Calculated properties

Ti2Mo5Co (space group Pmmm, #47), +3% uniaxial strain along [100] | DFT (PBEsol) | longest Co bond length in the first coordination shell: 3.205 Å | mean lateral strain ε_lat: -0.890 %
WCo5 (space group Cmmm, #65) | DFT (PBEsol) | longest Co bond length in the first coordination shell: 2.521 Å
Ti3Co2Si3 (space group Cmcm, #63), -2.4% uniaxial strain along [010] | r2SCAN meta-GGA | longest Co bond length in the first coordination shell: 2.336 Å | mean lateral strain ε_lat: 0.725 %
NiCo3Si8 (space group Cmmm, #65) | r2SCAN meta-GGA | longest Co bond length in the first coordination shell: 2.308 Å
IrCo5Ag2 (space group Amm2, #38), +1% uniaxial strain along [001] | DFT (PBEsol) | longest Co bond length in the first coordination shell: 2.708 Å | mean lateral strain ε_lat: -0.382 %
CoPt3GeSi3 (space group Pm, #6), -1.6% biaxial strain in the (010) plane | r2SCAN meta-GGA | longest Co bond length in the first coordination shell: 2.968 Å | strain perpendicular to the (010) plane: 1.770 %
FeCoPd4Ni5 (space group Cm, #8), +3% biaxial strain in the (001) plane | DFT (PBEsol) | longest Co bond length in the first coordination shell: 2.720 Å | strain perpendicular to the (001) plane: -2.861 %
Co2Pt (space group Cmcm, #63) | DFT (PBEsol) | longest Co bond length in the first coordination shell: 2.742 Å
Zr2CoSi2 (space group C2/m, #12), +0.75% uniaxial strain along [001] | r2SCAN meta-GGA | longest Co bond length in the first coordination shell: 2.405 Å | mean lateral strain ε_lat: -0.175 %
Sc2Fe2CoAl (space group C2/m, #12), +2% biaxial strain in the (100) plane | DFT (PBEsol) | longest Co bond length in the first coordination shell: 2.500 Å | strain perpendicular to the (100) plane: -2.231 %
RuCoNiCu2Al5 (space group Amm2, #38), -3.6% uniaxial strain along [001] | DFT (PBEsol) | longest Co bond length in the first coordination shell: 3.042 Å | mean lateral strain ε_lat: 1.083 %
CoNiAl2 (space group Pmma), +1% biaxial strain in the (010) plane | r2SCAN meta-GGA | longest Co bond length in the first coordination shell: 2.470 Å | strain perpendicular to the (010) plane: -0.973 %
Ti3Co5 (space group Cmmm, #65), +1% uniaxial strain along [001] | DFT (PBEsol) | longest Co bond length in the first coordination shell: 2.770 Å | mean lateral strain ε_lat: -0.335 %
Ti3Co2NiSi3 (space group Cm, #8), -0.75% biaxial strain in the (001) plane | r2SCAN meta-GGA | longest Co bond length in the first coordination shell: 2.600 Å | strain perpendicular to the (001) plane: 0.755 %
CoGe2 (space group Cmce), +2% uniaxial strain along [100] | r2SCAN meta-GGA | longest Co bond length in the first coordination shell: 2.567 Å | mean lateral strain ε_lat: -0.496 %
Co4Ni (space group Immm, #71), +1.6% biaxial strain in the (100) plane | r2SCAN meta-GGA | longest Co bond length in the first coordination shell: 2.544 Å
IrCo5Ni (space group Cmmm) | DFT (PBEsol) | longest Co bond length in the first coordination shell: 2.540 Å
Ir2Pd2CoNi3Si4 (space group Fmm2, #42) | r2SCAN meta-GGA | longest Co bond length in the first coordination shell: 2.474 Å
RuCo2Ni (space group Cm, #8), +4.5% biaxial strain in the (010) plane | DFT (PBEsol) | longest Co bond length in the first coordination shell: 2.638 Å | strain perpendicular to the (010) plane: -2.344 %
Ta4RuCo7 (space group P2/m, #10), +2.4% biaxial strain in the (001) plane | DFT (PBEsol) | longest Co bond length in the first coordination shell: 2.918 Å | strain perpendicular to the (001) plane: -2.171 %
W2CoIr (space group Pmma, #51), -2.25% biaxial strain in the (010) plane | r2SCAN meta-GGA | longest Co bond length in the first coordination shell: 2.737 Å | strain perpendicular to the (010) plane: 1.717 %
Zr2CoNiSi2 (space group C2/m, #12), +0.75% uniaxial strain along [100] | r2SCAN meta-GGA | longest Co bond length in the first coordination shell: 2.544 Å | mean lateral strain ε_lat: -0.156 %
Ta3VCo2 (space group Fmm2, #42) | r2SCAN meta-GGA | longest Co bond length in the first coordination shell: 2.574 Å
cobalt phosphoselenide (space group P21/c, #14), -1.2% biaxial strain in the (100) plane | HSE06 hybrid DFT | longest Co bond length in the first coordination shell: 2.411 Å | strain perpendicular to the (100) plane: 0.413 %